{"formula": "a-InGaZnO4 at a low density of 5.53 g/cm³", "case": "O atom (bonded to 3 In and 1 Zn; 3.05 Å from the defect) at an O vacancy holding one H (charge +1; as H on metal; the missing O was bonded to 3 In and 1 Ga; nearest metals Ga at 1.9 Å, In at 2.3 Å, In at 2.4 Å, In at 2.5 Å and In at 3.0 Å)", "xc": "r2SCAN", "remark": "not checked against measurements; a learned potential made the glass; without the cell's charged background, about 0.2 eV higher per unit of positive charge; with the core hole its sign may differ", "O 1s binding energy shift without final-state effects, relative to the O average in the defect-free film [eV]": 0.36, "O 1s BE shift (initial state only, same atom, defective minus pristine) [eV]": 0.05}